Simulation summary

Formula & Case & Functional & Remark & Coverage Γ of lowest E per molecule (tested at 3.57, 4.29 and 5.36) [molecules/nm²] \\
\hline
bare (100) surface of TiC & ordered monolayer of the amine C12H27N (R-NH2 → RNH2*, R = dodecyl) & optB88-vdW on rev-vdW-DF2 geometries & this kind of calculation missed its lab check & 3.57 \\